Compound & Method & Remark & log10 of the forward rate coefficient in s⁻¹ at 200 °C & log10 of the forward rate coefficient in s⁻¹ at 300 °C & log10 of the forward rate coefficient in s⁻¹ at 400 °C & log10 of the reverse rate coefficient in s⁻¹ per surface site at 300 °C, for unit coverages of the reacting species \\
\hline
Ir(CH2CHCH)(CO)3(ads) → Ir(CO)3(ads) + CH2CHCH(ads) on Ir(211) & harmonic transition-state theory on RPBE//rev-vdW-DF2 & the barrier may be far too high, as the path may not begin at the reactant's lowest pose; only an estimate, as no saddle converged & 6.0 & 7.3 & 8.3 & -7.7 \\